First-principles data

monoclinic PdTi<sub>5</sub> (#10)
functional: rev-vdW-DF2
computed band gap: 0.00 eV

LaY3O6 (R3), Lu substituting for La, 1 in 4
functional: DFT (PBEsol)
computed widest gap near the Fermi level: 4.125 eV
computed gap between filled and empty levels: 4.125 eV

orthorhombic GaSI (#31)
functional: HSE06+D3(BJ)
bulk modulus: 22 GPa

trigonal CuZr<sub>6</sub>Te<sub>2</sub> (#157), substitutional Cl impurity at the Te site (ClTe), 1 in 12
functional: HSE06 hybrid DFT
substitution energy: 1.91 eV

orthorhombic lutetium(III) telluride (0 1 0) (#70), 11.9 Å film
functional: DFT (PBEsol)
electron affinity: 4.38 eV

trigonal MoNa<sub>2</sub>F<sub>6</sub> (#162), neutral F interstitial (F<sub>i</sub>), 27-atom cell, from the pure elements
functional: r2SCAN meta-GGA
formation energy: -2.26 eV

Co2AuTe4 (I41/amd), Br substituting for Te, 1 in 16
functional: optB88-vdW
density of states within about 0.4 eV of the Fermi level: 0.452 states/eV per atom

SnRuCa, (100) surface slab, about 9 Å thick (on the ordered crystal's own axes)
functional: HSE06 hybrid DFT
computed band gap: 0.00 eV

hexagonal Al<sub>3</sub>ZnCa<sub>3</sub>Ge<sub>2</sub> (10-10) (#189), 6.0 Å film
functional: HSE06 hybrid DFT
computed band gap: 0.00 eV

monoclinic Co<sub>2</sub>Ge<sub>3</sub> (0 1 0) (#15), 4.9 Å film
functional: r2SCAN meta-GGA
surface energy: 1.05 J/m2

monoclinic Ta<sub>2</sub>Se<sub>3</sub> (0 1 0) (#11), 6.7 Å film
functional: HSE06 hybrid DFT
work function: 4.79 eV

YAu4Sn (P4/mmm), (101) surface, 13.5 Å film
functional: r2SCAN+SOC
work function: 4.60 eV

RbO3 (P21/c), (001) surface, 7.4 Å film
functional: HSE06 hybrid DFT
remark: doubtful: it includes the strain energy of another functional's geometry
surface energy: 0.00 J/m2

orthorhombic CdPb<sub>2</sub>S<sub>3</sub> (#44)
functional: HSE06 hybrid DFT
computed widest gap near the Fermi level: 1.315 eV
computed gap between filled and empty levels: 1.315 eV

orthorhombic GaAuCa<sub>2</sub> (0 1 0) (#38), 8.2 Å film
functional: TM
density of states within about 0.2 eV of the Fermi level: 0.850 states/eV per atom

monoclinic IrY<sub>2</sub>Si (#5), substitutional Au impurity at the Ir site (AuIr), 1 in 7
functional: PET-OMAD-S (machine-learned potential)
substitution energy: -0.03 eV

trigonal MnSrAsO<sub>6</sub> (#149), neutral vacant O site (VO), 27-atom cell
functional: HISS
net spin moment of the cell: 8 μB
largest spin moment on one atom: 2.756 μB

lanthanum zinc chromium oxide (La2ZnCrO6) (R-3), (11-20) surface plane, d_slab = 5.5 Å
functional: DFT (PBEsol)
magnetic moment: 0.20 μB/atom

TaPd (P4/mmm), (110) surface, 5.9 Å film
functional: MACE-MPA-0 (machine-learned potential)
surface energy: 2.35 J/m2

orthorhombic strontium trisulfide (1 0 0) (#41), 10.1 Å film
functional: HISS
electron affinity: 2.85 eV

triclinic ZnN<sub>6</sub> (#1), neutral interstitial Cl atom (Cl<sub>i</sub>), 28-atom cell
functional: HSE06 hybrid DFT
computed widest gap near the Fermi level: 3.574 eV
computed gap between filled and empty levels: 0.943 eV
net spin moment of the cell: 1 μB
largest spin moment on one atom: 0.252 μB

tetragonal strontium titanate (#140), substitutional Re impurity at the Ti site (ReTi), 1 in 8
functional: HSE06 hybrid DFT
computed gap between filled and empty levels: 1.434 eV
net spin moment of the cell: 3 μB
largest spin moment on one atom: 1.564 μB

rhombohedral Ge<sub>3</sub>C (#166)
functional: DFT (PBEsol)
formation energy: 0.56 eV/atom

orthorhombic BiSrAs (#63)
functional: HSEsol
remark: doubtful
density of states within about 0.4 eV of the Fermi level: 0.296 states/eV per atom

orthorhombic HgZn<sub>2</sub>S<sub>3</sub> (#36)
functional: Stillinger-Weber (force field)
shear modulus (Hill average): 19.88 GPa
Young's modulus (Hill average): 54.51 GPa
highest zone-centre vibration of the computed cell: 457.7 cm⁻¹
Poisson's ratio (Hill average): 0.371
longitudinal speed of sound in a polycrystal: 4.192 km/s
transverse speed of sound in a polycrystal: 1.897 km/s

IrIn2 (Fm-3m), (110) surface, 11.2 Å film
functional: optB88-vdW
work function: 4.60 eV

orthorhombic copper germanium selenide (#44), substitutional P impurity at the Se site (PSe) (next to 3 Cu and 1 Ge), 1 in 15
functional: r2SCAN meta-GGA
density of states within about 0.4 eV of the Fermi level: 0.226 states/eV per atom

cubic VCsCl<sub>6</sub> (#216), substitutional Mo impurity at the vanadium site (Mo<sub>V</sub>), 1 in 4
functional: r2SCAN meta-GGA
computed widest gap near the Fermi level: 0.958 eV

tetragonal GaInCo<sub>2</sub>Ir<sub>2</sub>Hf<sub>2</sub> (#115), substitutional Pb impurity at the In site (PbIn), 1 in 4
functional: r2SCAN+rVV10
density of states within about 0.4 eV of the Fermi level: 0.299 states/eV per atom
spin polarisation near the Fermi level: 71.82 %
net spin moment of the cell: 9.122 μB
largest spin moment on one atom: 1.387 μB

tetragonal CoCeSb<sub>2</sub> (1 0 1) (#129), 7.8 Å film
functional: DFT (PBEsol)
density of states within about 0.2 eV of the Fermi level: 1.559 states/eV per atom
spin polarisation near the Fermi level: 24.59 %
largest spin moment on one atom: 0.819 μB

orthorhombic MnTiO<sub>4</sub> (#66), neutral vacant Mn site (VMn), 36-atom cell
functional: DFT (PBEsol)
computed widest gap near the Fermi level: 0.374 eV
computed gap between filled and empty levels: 0.000 eV

InAsO4 (I41/amd)
functional: DFT (PBEsol)
bulk modulus: 141 GPa